PBEsol + harmonic transition-state theory on rescaled r²SCAN geometries and vibrations predicts that O interstitial migration in Ti2AlC (titanium aluminum carbide) (P6_3/mmc, hexagonal) (in the fastest direction, within the (001) plane, under 1 bar each of H2O and H2, as if the solution stayed dilute and no compound formed) (remark: not checked against measurements; one saddle of the network is mostly a move of host atoms, with an assumed prefactor; reaching this path from the most stable site may cost more; beyond the dilute limit, so only a formal value) has a log10 permeability in atoms/(m·s) at 100 °C of 22.6, a log10 permeability in atoms/(m·s) at 400 °C of 21.6 and a log10 permeability in atoms/(m·s) at 800 °C of 21.3.

PBEsol + harmonic transition-state theory on rescaled r²SCAN geometries and vibrations gives Ar interstitial migration in Ni-Al compound NiAl (Pm-3m, cubic) (under 1 bar of Ar, as if the solution stayed dilute and no compound formed) (remark: not checked against measurements; the small cell strains the interstitial, raising its energy; the small cell strains the saddle, raising its energy) a log10 permeability in atoms/(m·s) at 100 °C of -134.2, a log10 permeability in atoms/(m·s) at 400 °C of -67.5 and a log10 permeability in atoms/(m·s) at 800 °C of -36.6.

r²SCAN + harmonic transition-state theory gives N interstitial migration in Pt-Al compound PtAl2 (Fm-3m, cubic) (under 1 bar of N2, as if the solution stayed dilute and no compound formed) (remark: not checked against measurements; a lower, broken-up form of the interstitial isn't counted) a log10 permeability in atoms/(m·s) at 100 °C of -5.0, a log10 permeability in atoms/(m·s) at 400 °C of 5.4 and a log10 permeability in atoms/(m·s) at 800 °C of 10.3.

r²SCAN+rVV10 + harmonic transition-state theory on rescaled r²SCAN geometries and vibrations gives N interstitial migration in NiSi (nickel silicide) (Pnma, orthorhombic) (in the fastest direction, along [100], under 1 bar each of NH3 and H2, as if the solution stayed dilute and no compound formed) (remark: not checked against measurements; one hop wasn't confirmed by a DFT saddle, so a barrier may be higher; reaching this path from the most stable site may cost more) a log10 permeability in atoms/(m·s) at 100 °C of -21.9, a log10 permeability in atoms/(m·s) at 400 °C of -1.9 and a log10 permeability in atoms/(m·s) at 800 °C of 7.6.

r²SCAN + harmonic transition-state theory gives I interstitial migration in Cu (Fm-3m, cubic) (at rest I takes a site of Cu and pushes that atom out, under 1 bar each of HI and H2, as if the solution stayed dilute and no compound formed) (remark: not checked against measurements; the small cell strains the interstitial, raising its energy; the small cell strains the saddle, raising its energy) a log10 permeability in atoms/(m·s) at 100 °C of -82.2, a log10 permeability in atoms/(m·s) at 400 °C of -37.7 and a log10 permeability in atoms/(m·s) at 800 °C of -17.0.

r²SCAN+rVV10 + harmonic transition-state theory on rescaled r²SCAN geometries and vibrations gives B interstitial migration in WSi2 (tungsten silicide) (I4/mmm, tetragonal) (in the fastest direction, along [001], under 1 bar each of B2H6 and H2, as if the solution stayed dilute and no compound formed) (remark: not checked against measurements) a log10 permeability in atoms/(m·s) at 100 °C of -35.4, a log10 permeability in atoms/(m·s) at 400 °C of -7.2 and a log10 permeability in atoms/(m·s) at 800 °C of 6.0.

r²SCAN + harmonic transition-state theory gives F interstitial migration in Ru-Al compound RuAl (Pm-3m, cubic) (under 1 bar each of HF and H2, as if the solution stayed dilute and no compound formed) (remark: not checked against measurements; rough, as the barrier is comparable to kT) a log10 permeability in atoms/(m·s) at 100 °C of -32.8, a log10 permeability in atoms/(m·s) at 400 °C of -10.3 and a log10 permeability in atoms/(m·s) at 800 °C of 0.2.

r²SCAN+rVV10 + harmonic transition-state theory on rescaled r²SCAN geometries and vibrations gives N interstitial migration in Pd2Si (palladium silicide) (P-62m, hexagonal) (in the fastest direction, along [001], under 1 bar of N2, as if the solution stayed dilute and no compound formed) (remark: not checked against measurements; one saddle of the network is mostly a move of host atoms, with an assumed prefactor) a log10 permeability in atoms/(m·s) at 100 °C of -22.9, a log10 permeability in atoms/(m·s) at 400 °C of -4.8 and a log10 permeability in atoms/(m·s) at 800 °C of 3.6.